DFT results

Formula, Case, Theory, Remark, Result
"two-layer WSSe stack with atomic planes Se, W, S, S, W, Se from bottom to top, in AbA AbA stacking", "at -2% biaxial strain, sites lettered from the bottom, anions in capitals", rev-vdW-DF2, not checked against measurements; sensitive to the choice of valence shells, stacking energy relative to AbA BcB 69.81 meV per unit cell; van der Waals gap (distance between facing atomic planes) 3.628 Å
bilayer of MoSSe (S-Mo-Se from the bottom) on MoSSe (Se-Mo-S from the bottom) with its upper layer shifted 1/6 of the cell's long diagonal from AbA AbA stacking, "at -2% biaxial strain, sites lettered from the bottom, anions in capitals, AbA BcB is at 1/3", r2SCAN+rVV10, not checked against measurements, stacking energy relative to AbA BcB 44.09 meV per unit cell; van der Waals gap (distance between facing atomic planes) 3.444 Å; electrostatic potential of the top vacuum region relative to the bottom one -10.0 mV